Calculated properties

formula, theory, remark, real part of the refractive index at 633 nm
(ZnO)0.582(Ga2O3)0.212(SnO2)0.206 glass, r2SCAN with HSE06's shift, a learned potential made the glass, 1.991